{"formula": "HCuTlSeO₅", "sg": "P2₁/m, #11", "case": "Pb_Tl, 1 out of 4", "xc": "r²SCAN+rVV10", "remark": "not the ground state", "theoretical energy gap between occupied and unoccupied states [eV]": 0.000}
{"formula": "CaSe2O5", "sg": "C2/c", "case": "(001) surface, 10.7 Å film", "xc": "r²SCAN", "E_surf [J/m^2]": 0.3}